Ag3NSeO3 in R3c; r2SCAN shifted to the HSE06 gap; computed onset above band gap 0.41 eV; onset of direct absorption at 10 per μm 3.69 eV; direct absorption at 589 nm 0.62 per μm; efficiency of an ideal solar cell 0.5 μm thick by direct absorption 15.1 %
Y4GaGeTe2 in P2/m; r2SCAN+rVV10; electrons per atom (filled shells, Ge 4s) 1.4; band centre from the Fermi level (filled shells, Ge 4s) -7.89 eV; electrons per atom (filled shells, Ge 4p) 3.2; band centre from the Fermi level (filled shells, Ge 4p) -1.45 eV; electrons per atom (filled shells, Te 5s) 1.6; band centre from the Fermi level (filled shells, Te 5s) -11.87 eV
RbNa2MnI6 in P1; r2SCAN+U+rVV10; states at the Fermi level per eV per atom of its element (Mn 3d) 0.020; states at the Fermi level per eV per atom of its element (I 5p) 0.082
Sr8As5Cl in I-4; r2SCAN+rVV10; mean Bader charge (Sr) 1.39 e; mean Bader charge (As) -2.03 e; mean Bader charge (Cl) -0.93 e
LaPd4CuSn2 in R-3m; r2SCAN meta-GGA; permittivity at 633 nm (ε1) -5.1; permittivity at 633 nm (ε2) 10
Mg3Sn in P63/mmc; r2SCAN meta-GGA; absorption of a small sphere in water (400 to 700 nm) 7.4 μm²/μm³; absorption of a small sphere in water (700 to 1350 nm) 2.6 μm²/μm³
Cs4NaCuO2Se in P4/mmm; r2SCAN+rVV10; energy above hull 66 meV/atom; cohesive energy 3.06 eV/atom; density 4.19 g/cm³
ScGaAl in P63/mmc; r2SCAN meta-GGA; quadrupole coupling size (Ga) 18.6 MHz; highest NQR line (Ga) 9.31 MHz; field gradient Vzz (Al) 1.95 ×10²¹ V/m²; field gradient's asymmetry (Al) 0.00; quadrupole coupling size (Al) 6.91 MHz; highest NQR line (Al) 2.07 MHz
LiAuS in Fddd; r2SCAN shifted to the HSE06 gap; refractive index at long wavelengths 2.54; electronic permittivity 6.44; refractive index at 589 nm 2.76; birefringence at long wavelengths 0.039; birefringence at 589 nm 0.130; onset of direct absorption at 1 per μm 2.32 eV
Rb2CaCrCl6 in I4/mmm; r2SCAN+U+rVV10; energy above hull 21 meV/atom; density 2.87 g/cm³
NaTmMgCl6 in P-31c; r2SCAN+rVV10; volume 24.6 Å³ per atom
Rb3CaHg2Br9 in P-3m1; r2SCAN+rVV10; volume 34.3 Å³ per atom
Ba2Ag in Pnma; r2SCAN+rVV10; mean Bader charge (Ba) 0.58 e; mean Bader charge (Ag) -1.16 e
C8H6O2 in P21/c; r2SCAN+rVV10; distance to the next valence band 0.00 eV
Pd25Ge9 in P-3; r2SCAN meta-GGA (remark: metallic, and in good metals electrons carry most of the heat); bulk over shear modulus 4.66; longitudinal sound speed 4.48 km/s; transverse sound speed 1.83 km/s; mean sound speed 2.07 km/s; Debye temperature 251 K; minimum lattice thermal conductivity 0.75 W/(m K)
Ba5TaN5 in Pbcm; r2SCAN shifted to the HSE06 gap; refractive index at 589 nm (along a) 2.72; refractive index at 589 nm (along b) 2.74; refractive index at 589 nm (along c) 2.71
Sr2Ir2In3Sn in Cm; r2SCAN meta-GGA; colour CIELAB (L*) 74; colour CIELAB (a*) 4; colour CIELAB (b*) 3; colour CIELAB (C*) 5
ZrCo2Si2 in I4/mmm; r2SCAN meta-GGA; field gradient Vzz (Zr) -1.02 ×10²¹ V/m²; field gradient's asymmetry (Zr) 0.00; quadrupole coupling size (Zr) 4.33 MHz; highest NQR line (Zr) 1.30 MHz; field gradient Vzz (Co) -0.83 ×10²¹ V/m²; field gradient's asymmetry (Co) 0.00
SrPt2B in P6222; r2SCAN meta-GGA; field gradient Vzz (Sr) -2.08 ×10²¹ V/m²; field gradient's asymmetry (Sr) 0.48; quadrupole coupling size (Sr) 15.3 MHz; highest NQR line (Sr) 2.51 MHz; field gradient Vzz (B) -1.07 ×10²¹ V/m²; field gradient's asymmetry (B) 0.62
ZrNi5 in P6/mmm; r2SCAN meta-GGA; width of hyperbolic range 0.00 eV; mean interband ε2 from 800 to 2500 nm 59
Sc4Sb2AsSe in P2/m; r2SCAN meta-GGA; interband ε2 (3 eV) 12; interband ε2 (5 eV) 7.9
Rb2MnZrS4 in Fddd; r2SCAN+rVV10; field gradient Vzz (S) 3.60 ×10²¹ V/m²; field gradient's asymmetry (S) 0.79; quadrupole coupling size (S) 6.04 MHz; highest NQR line (S) 3.32 MHz
Na2Ba4Tc2O11 in Amm2; r2SCAN meta-GGA; electron density of states mass 2.2 m_e; effective density of conduction states at 300 K 8.4e+19 per cm³; distance to the next conduction band of its spin 0.05 eV; distance to the conduction bottom of the other spin 0.36 eV; hole mass 4.8 m_e; hole density of states mass 3.6 m_e
LaMoBO6 in P21/c; r2SCAN meta-GGA; mean Bader basin volume (La) 17.7 Å³; mean Bader basin volume (Mo) 10.1 Å³; mean Bader basin volume (B) 1.4 Å³; mean Bader basin volume (O) 14.4 Å³
K3U4O12 in R-3m; r2SCAN+U; mean Bader charge (K) 0.85 e; mean Bader charge (U) 2.91 e; mean Bader charge (O) -1.18 e
K3LaNd2O6 in C2/m; HSE06 hybrid DFT (remark: 4f levels left out); computed band gap 5.15 eV
MgAg5 in Amm2; r2SCAN meta-GGA; mean Bader basin volume (Mg) 6.4 Å³; mean Bader basin volume (Ag) 19.7 Å³
Ba2LaRh in P4/nmm; r2SCAN meta-GGA; plasma frequency 1.95 eV; rms Fermi velocity 3.27 ×10⁵ m/s; resistivity times mean free path 45.2 ×10⁻¹⁶ Ω m²; lowest plasma frequency 1.82 eV; highest plasma frequency 2.01 eV; resistivity times mean free path along best axis 42.8 ×10⁻¹⁶ Ω m²
La11Mg9Co4 in Cmmm; r2SCAN meta-GGA; site moments (Co) 1.55 μB
La2AgIn3 in Pmm2; r2SCAN meta-GGA; plasma frequency 3.21 eV; rms Fermi velocity 4.38 ×10⁵ m/s; resistivity times mean free path 22.8 ×10⁻¹⁶ Ω m²; lowest plasma frequency 2.42 eV; highest plasma frequency 4.18 eV; resistivity times mean free path along best axis 13.0 ×10⁻¹⁶ Ω m²
Rh2PtIn in I-4m2; r2SCAN meta-GGA; states at Fermi level with spin-orbit coupling 0.77 per eV per atom
TlY(SeO4)2 in P-3m1; r2SCAN shifted to the HSE06 gap; onset of direct absorption at 1 per μm 6.16 eV; computed onset above band gap 0.49 eV; onset of direct absorption at 10 per μm 6.33 eV; direct absorption at 589 nm 0.00 per μm; efficiency of an ideal solar cell 0.5 μm thick by direct absorption 0.0 %